| formula | space group | system | theory | remark | result | experiment |
|---|---|---|---|---|---|---|
| Cl$_{2}$HfN$_{2}$Ti | Pmm2 | 2D sheet, 1-layer | PBE+D3(BJ) | - | ⟨d$_{NN}$⟩ 2.205 angstrom; distance between the outermost atomic planes 5.419 angstrom; unit-cell parameter a 3.367 angstrom; cell length b 4.027 angstrom | - |
| GeSiTi | P2$_{1}$/c | - | DFT-PBEsol | - | minimum nearest-neighbour distance 2.495 angstrom | - |
| SSeW | - | neutral W antisite on the S site (WS) in a sheet, cell size N$_{atoms}$ = 36 | DFT-HSE06 | doubtful | calculated max. energy gap near E$_{F}$ 1.145 eV | - |
| C$_{2}$CuN$_{2}$S$_{2}$ | P$\bar{1}$ | - | PBE+D3(BJ) | not the ground state | ΔE$_{f}$ 0.3 eV atom⁻¹ | - |
| HfPtSi | Pnma | neutral missing Si atom (VSi), cell size N$_{atoms}$ = 24 | DFT-PBEsol | - | average outward displacement of the defect's nearest neighbors -0.071 angstrom; maximum host-atom displacement Δr$_{max}$ 0.159 angstrom | - |
| B20 AlPt | P2$_{1}$3 | - | DFT-PBEsol | - | near-Fermi-level density of states (DOS, window half-width ≈ 0.4 eV) 0.239 states/eV per atom | - |
| hcp silver | - | (11$\bar{2}$0)-oriented surface, 5.7 Å thick layer | DFT-PBE | doubtful: it includes the strain energy of another functional's geometry | E$_{surf}$ 0.9 J/m^2 | Ag (Fm-3m): mean surface energy = 1.14 J/m² (crystal-vapour) |
| diamond cubic tin | - | - | DFT-r2SCAN | - | compression modulus 44 GPa | bulk modulus = 42.6 GPa (α (diamond cubic)) |
| NiPtSi$_{2}$ | Pmn2$_{1}$ | Fe incorporated on the Ni sublattice (FeNi), with 25% iron | DFT (LDA) | - | near-Fermi-level density of states (DOS, window half-width ≈ 0.4 eV) 0.311 states/eV per atom | - |
| ordered Ge$_{0.25}$Si$_{0.75}$ | P3m1 | neutral missing Ge atom (VGe) (site 4 of 4), cell size N$_{atoms}$ = 48 | DFT-r2SCAN | - | average outward displacement of the defect's nearest neighbors -0.314 angstrom; maximum host-atom displacement Δr$_{max}$ 0.395 angstrom | - |
| In2GaAlP4 | Cm | - | DFT-PBEsol | - | P–neighbour distance averaged over the 4 closest atoms 2.454 angstrom | - |
| AlInN$_{6}$Sc$_{4}$ | Pmmn | (010)-oriented surface, 4.7 Å thick layer | DFT-PBE | - | electron work function 3.2 eV | - |